DFT results

Within CHGNet 0.3.0 (machine-learned potential), Sc2RuFeO6 (R3) (remark: without LO-TO splitting) is found to have a highest optical phonon frequency at Γ of 482 1/cm.
Within PBEsol, Al1 La2 Ni1 O6 (P4/mmm) (remark: doubtful) is found to have a total magnetic moment per atom of 0.0 Bohr magnetons per atom.